We ran ωB97X-D3(BJ) on the gas-phase ligand exchange Ti(N(CH3)2)4 + BH3 → TiH(N(CH3)2)3 + BH2N(CH3)2 and found that its r(Ti–H) for the bond formed in the first product is 1.73 Å, its first-product Mayer bond order for the newly created Ti–H bond is 0.92, its net atomic charge of Ti in the first product by Hirshfeld partitioning is 0.43 e, its B–N internuclear separation for the new bond in the second-listed product is 1.39 Å, its Mayer bond order between the newly bonded B and N atoms in the second product is 1.45 and its Hirshfeld (stockholder) charge on the second product's B atom is 0.10 e.
We ran PBE0-D3(BJ) on gaseous TiH(OiPr)3 and found that its Ti-H bond length (central atom to ligand) is 1.704 Å, its Ti-O bond length (central atom to ligand) is 1.771 Å, its intrinsic atomic orbital (IAO) charge of the central Ti atom is 1.33 e and its Q_Bader of the central Ti is 2.19 e.
We ran ωB97X-D3(BJ) on the exchange reaction Ti(CH₃)Cl₃(g) + BH₃(g) → TiHCl₃(g) + BH₂CH₃(g) and found that its r(Ti–H) for the bond formed in the first product is 1.65 Å, its first-product Mayer bond order for the newly created Ti–H bond is 0.97, its net atomic charge of Ti in the first product by Hirshfeld partitioning is 0.44 e, its B–C internuclear separation for the new bond in the second-listed product is 1.56 Å, its Mayer bond order between the newly bonded B and C atoms in the second product is 1.16 and its Hirshfeld (stockholder) charge on the second product's B atom is 0.18 e.